We ran DFT (r2SCAN) on niobium trialuminide (#139) (D0₂₂ structure, uniaxial strain normal to (001), lateral dimensions fixed) (remark: past the first instability in r2SCAN) and found that its minimum eigenvalue of the acoustic tensor at 18% tensile strain is 29.5 GPa and its minimum eigenvalue of the acoustic tensor at 21% tensile strain is -84.6 GPa.

We ran DFT (r2SCAN) on gallium(III) arsenide (#216) ((111)[11̄0] shear loading, all other σij = 0) and found that its minimum eigenvalue of the acoustic tensor at 28% shear strain is 3.7 GPa.

When HfB2 (P6/mmm) (AlB2-type structure, in shear on (0001) along [1-100], other stresses relaxed) is calculated with DFT (r2SCAN), the minimum eigenvalue of the acoustic tensor at 14% shear strain is 131.1 GPa and the minimum eigenvalue of the acoustic tensor at 21% shear strain is 61.9 GPa.

We ran DFT (r2SCAN) on platinum dialuminide (#225) (fluorite structure, P = −2 GPa, (001)[110] shear, remaining stress components relaxed, shear stress and strain measured from the hydrostatically stretched reference) (remark: past the first instability in r2SCAN) and found that its minimum eigenvalue of the acoustic tensor at 14% shear strain is 1.8 GPa, its minimum eigenvalue of the acoustic tensor at 17.5% shear strain is -14.9 GPa, its minimum eigenvalue of the acoustic tensor at 28% shear strain is -15.9 GPa and its minimum eigenvalue of the acoustic tensor at 42% shear strain is -19.2 GPa.